Q: What does hybrid DFT (HSE06) give for the point defect As_{Se} (site 2 of 2) in ordered In₂S₁.₅Se₁.₅ (space group C2) (1/9 substitution)?
A: The calculated gap between the highest occupied and lowest unoccupied levels is 0.000 eV.

Task: estimate the r²SCANh result for rock-salt SnTe (space group Fm-3m) (remark: doubtful).
Answer: calculated gap between the highest occupied and lowest unoccupied levels 0.164 eV

Q: What does vdW-DF-cx give for V₂PtSi₂ (space group P4/mbm)?
A: The density of states N(E) averaged over approximately EF ± 0.4 eV is 0.766 states/eV per atom.

Task: estimate the HSE06+D3(BJ) result for the neutral point defect Au_{Ga} (next to 1 Au and 4 Te) in AuGaTe₂ (space group P1) (32-atom cell, chemical potentials of the pure elements) (remark: doubtful: it includes the strain energy of another functional's geometry).
Answer: formation enthalpy 1.8 eV

Q: What does DFT-PBEsol give for the point defect Bi_{Si} in post-perovskite magnesium metasilicate (1/6 substitution)?
A: The unit-cell parameter a is 2.994 Å, the b lattice parameter is 10.03 Å, the c is 7.116 Å, the average distance from the impurity site to the 6 nearest atoms is 2.294 Å and the change in cell volume per atom is 24.88 %.

Task: estimate the DFT (LDA) result for B₂NP (space group P4̄m2).
Answer: calculated max. energy gap near EF 1.061 eV and calculated gap between the highest occupied and lowest unoccupied levels 1.061 eV

Q: What does DFT (r2SCAN) give for the point defect La_{Mo} in A15 Mo₃Sn (space group Pm3̄n) (x_La = 8.33%)?
A: The unit-cell parameter a is 5.189 Å, the average distance from the impurity site to the 14 nearest atoms is 3.082 Å and the change in cell volume per atom is 5.763 %.

Task: estimate the DFT (r2SCAN) result for the point defect P_{Te} in Ga₄SnSb₂Te (space group I4̄2m) (1/4 substitution).
Answer: energy of substitution 0.4 eV

Task: estimate the r²SCAN+rVV10 result for the neutral point defect Ca_{Cr} in CaCr₂B₆ (space group Immm) (27-atom cell, chemical potentials of the pure elements) (remark: doubtful: it includes the strain energy of another functional's geometry).
Answer: formation enthalpy 5.3 eV

Q: What does r²SCAN+rVV10 give for BaMnP₂Se₈(101̄0) (space group P3̄) (10.5 Å thick)?
A: The ionization energy is 5.9 eV.

Q: What does hybrid DFT (HSE06) give for Ti₂ZrMoSe₃S₅ (space group Cm)?
A: The calculated band gap is 0.0 eV.

Q: What does DFT-PBEsol give for CaCoNiSi2 (space group I-4m2)?
A: The density of states N(E) averaged over approximately EF ± 0.4 eV is 0.649 states/eV per atom.

Task: estimate the WC result for CdPbAsP(010) (space group Cc) (8.6 Å thick).
Answer: E_vac − E_CBM 4.4 eV

Task: estimate the DFT (r2SCAN) result for Au₂Ga₂Sn (space group P6₃/mmc).
Answer: calculated band gap 0.0 eV

Task: estimate the PET-OMat-S (machine-learned potential) result for a neutral S-on-P antisite in CuPS (space group Pnma) (24-atom cell, from the pure elements).
Answer: formation enthalpy 1.2 eV

Q: What does optB88-vdW give for YPt6B2 (space group P6/mmm)?
A: The density of states N(E) averaged over approximately EF ± 0.4 eV is 0.309 states/eV per atom.

Task: estimate the HSEsol result for La₅CoAu₂(010) (space group Pbam) (12.4 Å thick) (remark: doubtful: it includes the strain energy of another functional's geometry).
Answer: surface energy σ 0.8 J m⁻²

Q: What does DFT (r2SCAN) give for the neutral point defect V_{Ti} (site 2 of 2) in Ti₃PtSe₆ (space group R3̄) (30-atom cell, chemical potentials of the pure elements)?
A: The formation enthalpy is 3.8 eV.

Task: estimate the DFT-PBEsol result for full-Heusler Sr₂AuBi(110) (8.3 Å thick).
Answer: surface energy σ 0.6 J m⁻²

Q: What does hybrid DFT (HSE06) give for the (11-20) surface of Ti2PtCuAl2 (space group P-6m2) (6.5 Å film) (remark: doubtful: it includes the strain energy of another functional's geometry)?
A: The surface energy σ is 2.0 J m⁻².

Q: What does DFT-PBEsol give for SrRuIr2Ga4 (space group R-3m)?
A: The density of states N(E) averaged over approximately EF ± 0.4 eV is 0.411 states/eV per atom.

Q: What does r²SCAN+SOC give for the point defect Pt_{Ag} (next to 12 Ag) in AuAg₇ (space group Fm3̄m) (1/28 substitution)?
A: The density of states N(E) averaged over approximately EF ± 0.4 eV is 0.255 states/eV per atom.

Task: estimate the r²SCAN+D4 result for the neutral point defect V_{La} in LaCu₂O₄ (space group I4₁/a) (28-atom cell, chemical potentials of the pure elements) (remark: doubtful: it includes the strain energy of another functional's geometry).
Answer: formation enthalpy 11.4 eV

Q: What does SevenNet-l3i5 (machine-learned potential) give for Zr₂TiPd₃GeSi₂ (space group Imm2)?
A: The polycrystalline transverse sound velocity is 2.216 km/s and the Debye temperature from elastic constants is 281.4 K.